{"formula": "single gas-phase pair of neutral Si and Cl atoms", "case": "lowest-lying state found, measured from the free-atom dissociation limit", "xc": "scalar-relativistic r2SCAN", "remark": "not checked against measurements", "pair interaction energy at an interatomic distance of 0.125 Å [eV]": 11897.9, "pair interaction energy at an interatomic distance of 0.15 Å [eV]": 8694.5, "pair interaction energy at an interatomic distance of 0.2 Å [eV]": 5032.4, "pair interaction energy at an interatomic distance of 0.25 Å [eV]": 3163.3, "pair interaction energy at an interatomic distance of 0.3 Å [eV]": 2139.6, "pair interaction energy at an interatomic distance of 0.35 Å [eV]": 1545.0}
{"formula": "an isolated pair of neutral Sb and Xe atoms", "case": "lowest electronic state found, relative to the separate atoms", "xc": "scalar-relativistic CCSD(T)", "remark": "not checked against measurements", "pair interaction energy at an interatomic distance of 3.75 Å [eV]": 0.071, "pair interaction energy at an interatomic distance of 4 Å [eV]": 0.018}